Simulation summary

Compound & Space group & System & Theory & Remark & Result \\
\hline
CaInAsSe & R3m & - & LDA & - & calculated band-gap energy 0.26 eV \\
La6Co2Pt & P-31m & on the lattice of La6Co2Ni & HISS & - & density of electronic states g(E) within roughly 0.2 eV on either side of the Fermi level 0.686 states/eV per atom \\
Hf2Zr3N4 & P-3m1 & at 6 GPa & TM & doubtful & density of electronic states g(E) within roughly 0.2 eV on either side of the Fermi level 0.428 states/eV per atom \\
Li2SrPH & Cmcm & - & PBEsol & - & harmonic mean of the directional hole effective masses 0.426 mₑ \\
Ni3Sb & Pm-3m & - & r2SCAN & - & elastic constant C44 74.40 GPa; ν_VRH 0.335; longitudinal sound velocity vl (polycrystalline) 5.327 km/s; transverse wave speed cT in a polycrystalline solid 2.655 km/s; Debye temperature from elastic constants 381.1 K \\
RuFeCoGa & F-43m & - & PBEsol & - & magnetic moment 1.07 μ_B/atom \\
In2BP2As & I-4m2 & - & WC & - & density of electronic states g(E) within roughly 0.2 eV on either side of the Fermi level 0.070 states/eV per atom \\
ScCu7O12 & Im-3 & - & optPBE-vdW & - & calculated band-gap energy 0.00 eV \\